Formula & Symmetry & System & Functional & Energy relative to the unstrained cell [meV/atom] & Uniaxial stress, positive in tension [GPa] \\
\hline
Ga$_3$AlN$_4$ (gallium aluminum nitride) & R3m & -0.8% strain applied along the [11$\bar{2}$0] axis & PET-OMat-S (machine-learned potential) & 0.643 & -2.299 \\